Formula & System & Functional & Remark & eQV_zz/h at the ¹⁷O nucleus [MHz] & Spin density integrated over the atom's Voronoi cell [electrons] \\
\hline
alpha-Al2O3 & Ir at an interstitial site, charge -2, spin 1/2, about C1 symmetry, nucleus: O with 4 Al at 1.81 to 2.14 Å, 4.48 Å from the atom with the most spin & r2SCAN on HSE06 geometries & a lower, rearranged state exists & 3.39 & 0.014 \\